Computed values

hexagonal ZrCu2Ge (P63/mmc) was studied in r2SCAN+SOC, where its formation energy from the elements equals -0.35 eV per atom. Within DFT (PBEsol), tetragonal ordered Rb1.5K0.5Po (P-4m2) is found to have a formation energy from the elements of -0.86 eV per atom.